crystal & symmetry & system & theory & result \\
\hline
Ag1 Cr1 Se1 Te1 & R3m & +3% biaxial strain in the (0001) plane & SevenNet-0 (machine-learned potential) & energy relative to the unstrained cell 9.680 meV/atom; mean in-plane stress, positive in tension 2.085 GPa \\
W3Mo2Si10 & Fmmm & +3.6% shear strain between [100] and [001] & SCAN & density of states within about 0.4 eV of the Fermi level 0.103 states/eV per atom \\
Sr6Mn2Mo3O18 & P1 & - & PBE+U & formation energy -2.68 eV per atom \\
La4TlCoO8 & Cmmm & - & PBE+U & net magnetic moment 0.16 μB per atom \\
Al2Cu3 & R-3m & - & SevenNet-l3i5 (machine-learned potential) & volume 13.4 Å³ per atom \\
F7 Fe2 Na3 & I4/mmm & - & PBE+U & net magnetic moment 0.00 μB per atom \\
Co1 Ni3 Si8 & Pmmm & - & PBEsol & density of states within about 0.4 eV of the Fermi level 0.197 states/eV per atom \\
In1 N8 Sc6 Y1 & Pmm2 & +0.75% biaxial strain in the (001) plane & MACE-MPA-0 (machine-learned potential) & energy relative to the unstrained cell 1.798 meV/atom; mean in-plane stress, positive in tension 3.151 GPa \\